Calculated properties

r2SCAN+rVV10//rev-vdW-DF2 predicts that the reaction CO2* → CO* + O* on Ru(0001) precovered with 5.9 O per nm² (1.02 nm² cell) (remark: the same calculation in rev-vdW-DF2 missed its lab check on clean surfaces' barriers; the barrier may be too high, as the path starts above the reactants' lowest state; it binds differently on the clean surface) has a TS energy shift, covered minus clean surface, gas-referenced of 0.74 eV.
optB88-vdW//rev-vdW-DF2 gives the reaction H2* → 2 H* on Mo(110) precovered with 2.3 PhEt per nm² (1.75 nm² cell, PhEt: ethylbenzene) (remark: the same calculation in rev-vdW-DF2 missed its lab check on clean surfaces' barriers; the clean surface's cell may differ in width) a TS energy shift, covered minus clean surface, gas-referenced of -0.02 eV.